Calculated properties

* m-HfO₂, Ti-vacancy pair (TiHf–VO), charge 0, spin 1, on the O site with 3 Hf at a mean 2.08 Å, about C1 symmetry, nucleus: Hf with 7 O at 2.05 to 2.25 Å, 6.19 Å from the atom with the most spin: PBEsol on HSE06 geometries net unpaired spin inside the atomic Voronoi polyhedron 0.004 electrons
* 4H-SiC in P6₃mc, F-O pair (F_C–Oᵢ), 4H polytype, charge 0, spin 1/2, on the quasi-cubic site of C, about Cs symmetry, nucleus: Si with 4 C at 1.89 to 1.91 Å, 3.15 Å from the atom with the most spin: PBEsol on HSE06 geometries (remark: probably depends on the cell's size) net unpaired spin inside the atomic Voronoi polyhedron 0.015 electrons
* Si2N2O in Cmc21, O on N's site, charge -2, spin 1/2, about C1 symmetry, nucleus: Si with 2 O at 1.66 to 1.78 Å and 2 N at 1.80 to 1.82 Å, with the most spin: r2SCAN on HSE06 geometries (remark: this charge is never the stable one) net unpaired spin inside the atomic Voronoi polyhedron 0.278 electrons
* monoclinic ZrO₂ in P2₁/c, Si atom occupying a Zr lattice site (SiZr), charge +1, spin 1/2, about C1 symmetry, nucleus: Si with 4 O at 1.62 to 1.70 Å, part of the defect, 3.35 Å from the atom with the most spin: DD-PBE0 on HSE06 geometries net unpaired spin inside the atomic Voronoi polyhedron -0.001 electrons
* Si-I, vanadium in an interstitial position, charge +2, spin 3/2, about Td symmetry, nucleus: Si with 4 Si at 2.34 to 2.42 Å and 1 V at 2.48 Å, 2.48 Å from the atom with the most spin, mean of 4 alike: DD-PBE0 on HSE06 geometries net unpaired spin inside the atomic Voronoi polyhedron 0.033 electrons
* wurtzite ZnO in P6₃mc, C atom occupying an O lattice site (CO), charge -1, spin 1/2, about C1 symmetry, nucleus: C with 4 Zn at 1.95 to 1.97 Å, part of the defect and with the most spin: r2SCAN on HSE06 geometries net unpaired spin inside the atomic Voronoi polyhedron 0.592 electrons
* beta-Si₃N₄, Mn atom occupying a Si lattice site (MnSi), charge 0, spin 3/2, about Cs symmetry, nucleus: Mn with 4 N at 1.80 to 1.85 Å, part of the defect and with the most spin: PBEsol on HSE06 geometries net unpaired spin inside the atomic Voronoi polyhedron 2.493 electrons
* cubic GaP, gallium–phosphorus divacancy (VGa–VP), charge -3, spin 1/2, about Cs symmetry, nucleus: P with 4 Ga at 2.35 to 2.39 Å, 2.39 Å from the atom with the most spin, mean of 2 alike: HSE net unpaired spin inside the atomic Voronoi polyhedron 0.058 electrons, spin-up minus spin-down s occupation in the atom's PAW sphere 0.006 electrons, p-orbital spin population in the atom's PAW sphere 0.021 electrons, d-projected spin magnetization within the atom's PAW sphere 0.003 electrons
* cubic Y₂O₃ in Ia-3, N atom occupying an O lattice site (NO), charge 0, spin 1/2, about C1 symmetry, nucleus: Y with 5 O at 2.26 to 2.32 Å and 1 N at 2.29 Å, 2.29 Å from the atom with the most spin: PBEsol on HSE06 geometries net unpaired spin inside the atomic Voronoi polyhedron -0.007 electrons
* 2H-AlN, Si atom occupying a N lattice site (SiN), charge 0, spin 1/2, about C1 symmetry, nucleus: Al with 4 N at 1.87 to 1.90 Å, 4.84 Å from the atom with the most spin, mean of 2 alike: PBEsol on HSE06 geometries net unpaired spin inside the atomic Voronoi polyhedron 0.007 electrons
* α-quartz SiO₂, C-Sn pair (CO–SnSi), charge -1, spin 1/2, about C1 symmetry, nucleus: Sn with 3 O at 1.96 Å and 1 C at 2.02 Å, part of the defect, 2.02 Å from the atom with the most spin: DD-PBE0 on HSE06 geometries net unpaired spin inside the atomic Voronoi polyhedron 0.024 electrons
* ZB GaAs, Ga vacancy (VGa), charge -1, spin 1, about C3v symmetry, nucleus: As with 3 Ga at 2.43 Å, 3.63 Å from the atom with the most spin: r2SCAN on HSE06 geometries (remark: probably depends on the cell's size) net unpaired spin inside the atomic Voronoi polyhedron 0.021 electrons
* diamond-cubic Ge in Fd-3m, lattice vacancy (VGe), at the measured lattice, charge -2, spin 1, about C3v symmetry, nucleus: Ge with 3 Ge at 2.49 to 2.51 Å, with the most spin, mean of 3 alike: HSE (remark: the ground state is unsure; probably depends on the cell's size; sensitive to the k-mesh) net unpaired spin inside the atomic Voronoi polyhedron 0.231 electrons, spin-up minus spin-down s occupation in the atom's PAW sphere 0.052 electrons, p-orbital spin population in the atom's PAW sphere 0.092 electrons, d-projected spin magnetization within the atom's PAW sphere 0.002 electrons
* C in Fd-3m, interstitial C, charge -1, spin 1/2, about C2v symmetry, nucleus: C with 4 C at 1.49 to 1.56 Å, 2.21 Å from the atom with the most spin, mean of 4 alike: r2SCAN on HSE06 geometries net unpaired spin inside the atomic Voronoi polyhedron 0.030 electrons